## NiCu in C2/m, no. 12
PBEsol results
density of states within about 0.4 eV of the Fermi energy: 1.162 states/eV per atom
highest Γ-point phonon frequency of the simulation cell: 297.7 cm⁻¹

## Sr₂CaIn₃Bi₆ in C2/m, no. 12
HSE06 results
density of states within about 0.4 eV of the Fermi energy: 0.393 states/eV per atom
enthalpy of mixing ΔH_mix from the P4/mmm end members SrInBi₂ and CaInBi₂: -0.365 meV/atom

## Mg₂RhIn₃ in R3̄m, no. 166
r²SCAN results
density of states within about 0.4 eV of the Fermi energy: 0.353 states/eV per atom
highest Γ-point phonon frequency of the simulation cell: 252.9 cm⁻¹

## CdNS₃ in R3̄, no. 148
r²SCAN+D3(BJ) results
density of states within about 0.4 eV of the Fermi energy: 0.164 states/eV per atom
highest Γ-point phonon frequency of the simulation cell: 795.1 cm⁻¹

## TaNb₂AlB₈ in P6/mmm, no. 191
PBEsol results
density of states within about 0.4 eV of the Fermi energy: 0.239 states/eV per atom
isotropic shear modulus μ (Hill approximation): 173.1 GPa
Young's modulus (Voigt–Reuss–Hill average): 424.9 GPa
C11: 592.3 GPa
C12: 77.25 GPa
C13: 146.3 GPa

## HfNb₃V₂N₆ in P3m1, no. 156
r²SCAN results
density of states within about 0.4 eV of the Fermi energy: 0.306 states/eV per atom

## Ni₉CdIn₂ in P3̄m1, no. 164, same cell size and shape as Pt₉CdIn₂
HISS results
density of states within about 0.4 eV of the Fermi energy: 0.266 states/eV per atom
spin polarisation in the vicinity of the Fermi level: -14.18 %
max. atomic spin moment ms: 1.003 μB

## VCo₃ in Pm3̄m, no. 221
WC results
density of states within about 0.4 eV of the Fermi energy: 0.992 states/eV per atom

## ordered ZrS₁.₂₅Te₀.₇₅ in P3m1, no. 156
optB88-vdW results
density of states within about 0.4 eV of the Fermi energy: 0.363 states/eV per atom

## LaZrPb in P4/nmm, no. 129
r²SCAN results
density of states within about 0.4 eV of the Fermi energy: 1.090 states/eV per atom
highest Γ-point phonon frequency of the simulation cell: 182.7 cm⁻¹

## Hf₂NbIn in Cmmm, no. 65
HSEsol results
density of states within about 0.4 eV of the Fermi energy: 0.724 states/eV per atom

## TaTiB₄ in Pmmm, no. 47, 1/1 SL
HSE12s results
density of states within about 0.4 eV of the Fermi energy: 0.203 states/eV per atom

## Ta₂FeCoNi₄ in Cmmm, no. 65
LDA results
density of states within about 0.4 eV of the Fermi energy: 0.946 states/eV per atom
spin polarisation in the vicinity of the Fermi level: -31.88 %
max. atomic spin moment ms: 1.362 μB

## Sc₈Zr₂ZnHg in I4/mmm, no. 139
HSEsol results
density of states within about 0.4 eV of the Fermi energy: 0.941 states/eV per atom

## Ca3LaFe4C4 in I4mm
PBEsol results
density of states within about 0.4 eV of the Fermi energy: 0.771 states/eV per atom

## LuPd in P2₁/m, no. 11
optB86b-vdW results
density of states within about 0.4 eV of the Fermi energy: 0.585 states/eV per atom

## IrRh₅Co₄ in Cmmm, no. 65
r²SCAN results
remark: not the ground state
density of states within about 0.4 eV of the Fermi energy: 1.107 states/eV per atom
spin polarisation in the vicinity of the Fermi level: -24.52 %
max. atomic spin moment ms: 2.231 μB

## Al2BiAsTe4 in P2/m
r²SCAN results
density of states within about 0.4 eV of the Fermi energy: 0.479 states/eV per atom
highest Γ-point phonon frequency of the simulation cell: 225.8 cm⁻¹

## VTaNbC3 in P-3m1, on the lattice of TiTaNbC3
MS-B86bl results
density of states within about 0.4 eV of the Fermi energy: 0.433 states/eV per atom

## RbK₃N₄F₂ in Cm, no. 8
HSE06 results
density of states within about 0.4 eV of the Fermi energy: 0.331 states/eV per atom
enthalpy of mixing ΔH_mix from the C2/m end members K₂N₂F and Rb₂N₂F: 3.284 meV/atom

## CuAgIn₄Sn₄ in Amm2, no. 38
vdW-DF results
density of states within about 0.4 eV of the Fermi energy: 0.499 states/eV per atom

## Au₂InSnBiSb in P4̄m2, no. 115
HSE06 results
density of states within about 0.4 eV of the Fermi energy: 0.382 states/eV per atom
enthalpy of mixing ΔH_mix from the P4̄m2 end members Au₂InSn₂Sb and Au₂InBi₂Sb: -0.984 meV/atom

## Zr₆InGa₂N₃ in C2/m, no. 12
r²SCAN+rVV10 results
density of states within about 0.4 eV of the Fermi energy: 0.375 states/eV per atom

## IrNiCu₄ in P4/mmm, no. 123
PBEsol+SOC results
density of states within about 0.4 eV of the Fermi energy: 0.814 states/eV per atom

## Nb₄Si₃GeS₄ in I4̄2m, no. 121
rVV10 results
density of states within about 0.4 eV of the Fermi energy: 0.482 states/eV per atom
isotropic shear modulus μ (Hill approximation): 67.68 GPa
Young's modulus (Voigt–Reuss–Hill average): 172.4 GPa
C11: 269.1 GPa
C12: 62.93 GPa
C13: 94.18 GPa

## Ta₅MoCN₅ in P3m1, no. 156
BEEF-vdW results
density of states within about 0.4 eV of the Fermi energy: 0.258 states/eV per atom

## Mg₂ScWS₅O in P1, no. 1
HSE06 results
density of states within about 0.4 eV of the Fermi energy: 0.213 states/eV per atom
enthalpy of mixing ΔH_mix from the R3 end members Mg₂ScWO₆ and Mg₂ScWS₆: 36.62 meV/atom

## Zr₃WO₈ in P1, no. 1
TASK results
density of states within about 0.4 eV of the Fermi energy: 0.337 states/eV per atom

## Y₂LuCd₃ in P3̄m1, no. 164
r²SCAN+rVV10 results
density of states within about 0.4 eV of the Fermi energy: 0.733 states/eV per atom

## In6N2P2SbAs in P1
HSE12s results
density of states within about 0.4 eV of the Fermi energy: 0.037 states/eV per atom

## Sc₃Se₂S in Cmcm, no. 63
r²SCAN results
density of states within about 0.4 eV of the Fermi energy: 0.623 states/eV per atom
highest Γ-point phonon frequency of the simulation cell: 293.3 cm⁻¹
enthalpy of mixing ΔH_mix from the P63/mmc end members ScS and ScSe: 8.798 meV/atom

## TiNi₃ in Fmmm, no. 69
PBEsol results
remark: doubtful: it relaxed to a cell whose proportions differ from the given one's by over 8%
density of states within about 0.4 eV of the Fermi energy: 0.965 states/eV per atom
highest Γ-point phonon frequency of the simulation cell: 282.7 cm⁻¹